Co1 Ni3 Sc4 (P4/mmm), iron atom occupying a nickel lattice site (Fe(Ni)) (site 2 of 2), 1 out of 12 by r2SCAN meta-GGA (remark: doubtful) => ΔE_sub 1.09 eV
In1 Ni6 Sn1 (P4/mmm), neutral nickel vacancy (V(Ni)) (next to 8 Ni and 4 Sn), 32-atom supercell by DFT (PBEsol) => average outward breathing displacement of the defect's nearest neighbours -0.010 angstrom, largest displacement of a host atom 0.081 angstrom
ordered Ta0.8Nb0.2C, (001) thin film, thickness t ≈ 9 Å by HSE06 hybrid DFT => E_vac − E_F 3.39 eV
P1 S2 Se3 Y6 (C2/m) by r²SCAN+rVV10 => calculated band gap E_g 0.00 eV
Pd2NiGe4 (R-3m), (11-20) surface, 9.6 Å film by DFT (PBEsol) => E_vac − E_F 4.70 eV
Ca2 Ge1 S4 (Fddd) by HISS+SOC => electron effective mass 0.59 m₀
Cs1 Te5 Ti1 U1 (Pmma) by r2SCAN meta-GGA => density of states within about 0.4 eV of the Fermi energy 0.445 states/eV per atom, spin polarization near the Fermi level 45.78 %, highest spin moment of any atom 2.124 μ_B
Mo1 V10 (C2/m) by r²SCAN+SOC => density of states within about 0.4 eV of the Fermi energy 1.442 states/eV per atom
Co1 Ir5 (P-62m) by r2SCAN meta-GGA (remark: not the ground state) => calculated band gap E_g 0.00 eV
Pd3Ni3GeSi5 (P4mm), neutral O interstitial, 48-atom cell by r2SCAN meta-GGA => density of states within about 0.4 eV of the Fermi energy 0.292 states/eV per atom
Ti1 W6 (R-3) by EAM (force field) => second-order elastic constant C44 126.4 GPa, Poisson's ratio ν_H in the Hill approximation 0.280, polycrystalline longitudinal sound velocity 5.101 km s⁻¹, speed of sound (shear waves, polycrystal) 2.822 km s⁻¹, θ_D from the mean sound velocity 370.6 K
Sc5RhPd4 (P4/mmm), neutral Pd vacancy (8-fold site), 40-atom cell, from the pure elements by DFT (PBEsol) (remark: doubtful: a label or description may not fit the structure that was computed) => formation energy E_f 2.23 eV
Sc2Ag2CrW3O16 (P-4m2) by DFT (PBEsol) => heat of formation -2.08 eV per atom
L12 TiAl3 (Pm-3m), Ga substituting for Al, 1 in 48 by r²SCAN+SOC => density of states within about 0.4 eV of the Fermi energy 0.501 states/eV per atom
Ge1 Ni1 O3 (R-3), (0001) surface, slab thickness = 9.1 Å by HSE06 hybrid DFT => VBM depth below vacuum 6.50 eV
Na1 O2 Tl1 (I41/amd), mercury atom occupying a sodium lattice site (Hg(Na)), 1 out of 8 by r²SCAN+D3(BJ)+SOC (remark: doubtful: it includes the strain energy of another functional's geometry) => ΔE_sub 3.20 eV